First-principles data

trigonal Mo2Re2S7Se in P3m1, no. 156 by r2SCAN+D3(BJ) -> formation energy -0.69 eV/atom
rhombohedral BiInTe3 in R3m, no. 160 by HSE06+D3 -> mean electron effective mass 0.19 m_e
tetragonal LaAu2Si2 in P4/nmm, no. 129 by r²SCAN -> density of states within about 0.2 eV of the Fermi level 0.282 states/eV per atom, shear modulus (Hill average) 42.21 GPa, Young's modulus (Hill average) 113.0 GPa, elastic constant C11 156.8 GPa, elastic constant C12 93.33 GPa, elastic constant C13 94.00 GPa
orthorhombic ordered MgSe0.5S0.5 in Pmc21, no. 26 by HSE06 -> onset of strong absorption (10 per μm) 5.272 eV, reflectance at 589 nm 12.12 %, refractive index at 589 nm 2.068, extinction coefficient at 589 nm 0.000, refractive index at 193 nm 2.924, extinction coefficient at 193 nm 1.230
chalcopyrite CuAlS2 in I-42d, no. 122 by PBEsol -> calculated band gap 1.76 eV; vs lab value: band gap = 3.49 eV (chalcopyrite, 300 K, direct, electroreflectance)
BSe in R-3m by HSE12s -> calculated band gap 2.70 eV
rhombohedral MnSe2 in R-3m, no. 166 by PBEsol+DMFT -> largest lasting moment of a d shell in the paramagnet 2.945 μB, largest instantaneous moment of a d shell 3.221 μB
trigonal ordered TaW4.5Mo0.5 in P-3m1, no. 164, biaxially strained by +0.8% in the (11-20) plane by r²SCAN -> volume 16.4 Å³/atom
BAl4AsSb4 in Imm2 by PET-OMAD-S (machine-learned potential) -> elastic Debye temperature 294.6 K
MgScAu4Zn2 in R3m, R3m order with 75% unlike pairs by PBEsol -> calculated band gap 0.00 eV
tetragonal LaGeTaO6 in P42nm, no. 102 by SevenNet-0 (machine-learned potential) (remark: without LO-TO splitting) -> highest zone-center phonon frequency 760 cm-1
trigonal CoAgAl in P3m1, no. 156 by HSE06 -> calculated band gap 0.00 eV
tetragonal W2CoPt4Cu in P4/mmm, no. 123 by SevenNet-0 (machine-learned potential) (remark: without LO-TO splitting) -> highest zone-center phonon frequency 176 cm-1
orthorhombic NbRuCoPt in Pmmm, no. 47, biaxially strained by -1.5% in the (001) plane by BEEF-vdW -> density of states within about 0.2 eV of the Fermi level 0.690 states/eV per atom, mean Fermi velocity 3.962 10⁵ m/s, energy relative to the unstrained cell 9.341 meV/atom, mean in-plane stress, positive in tension -7.031 GPa
monoclinic Ni8SbP2 in C2/m, no. 12 by PBEsol -> density of states within about 0.4 eV of the Fermi level 0.547 states/eV per atom
rhombohedral TlSbSeTe in R3m, no. 160 by r²SCAN (remark: doubtful: the gap is so narrow that the bands may be inverted) -> mean electron effective mass 0.11 m_e